Computed values

- Al2O3(0001) (α phase, clean surface), surface Al atom (bonded to 5 O; 0.7 Å below the adsorbate-free surface's top heavy atom) beside intact adsorbed MgCp2, θ = 0.73 nm⁻²: r2SCAN+rVV10 (remark: partly dissociated, with a bond stretched by over 18%) shortest bond length Al-O 1.72 Å, longest bond length Al-O 2.16 Å